DFT results

DFT-r2SCAN gives InMg2N in P6_3/mmc a mass per unit volume of 4.34 g/cc, an energy relative to competing phases of 52 meV atom⁻¹, an atomization energy per atom of 3.22 eV/atom and a DOS at EF of 0.26 per eV per atom. B3LYP predicts that Cu8Al7O13(BO3) in R3m (no spin) has a mass per unit volume of 4.88 g/cc. DFT-r2SCAN gives TiSc3N4 in Cmmm a mass per unit volume of 4.60 g/cc, an energy relative to competing phases of 3 meV atom⁻¹, an atomization energy per atom of 6.60 eV/atom and a DOS at EF of 0.17 per eV per atom. DFT-r2SCAN gives Ru4Zn3O12 in Im-3 a mass per unit volume of 6.41 g/cc, an energy relative to competing phases of 93 meV atom⁻¹, an atomization energy per atom of 4.55 eV/atom and a DOS at EF of 0.24 per eV per atom. r²SCAN+rVV10 predicts that chalcopyrite AlAgSe2 has a mass per unit volume of 5.01 g/cc, an energy relative to competing phases of -40 meV atom⁻¹ and an atomization energy per atom of 3.79 eV/atom. As measured, it has a density of 5.07 g/cm³ (chalcopyrite, X-ray). DFT-r2SCAN gives Pd2CaGe2 in I4/mmm a mass per unit volume of 7.04 g/cc, an energy relative to competing phases of -26 meV atom⁻¹, an atomization energy per atom of 4.34 eV/atom and a DOS at EF of 0.50 per eV per atom. r²SCAN+rVV10 predicts that Ni2Er7Te2 in Imm2 has a mass per unit volume of 9.29 g/cc, an energy relative to competing phases of -6 meV atom⁻¹ and a DOS at EF of 0.68 per eV per atom. DFT-r2SCAN predicts that Mn3N in P6_322 has a mass per unit volume of 6.29 g/cc, an energy relative to competing phases of 45 meV atom⁻¹, an atomization energy per atom of 3.95 eV/atom and a DOS at EF of 0.46 per eV per atom.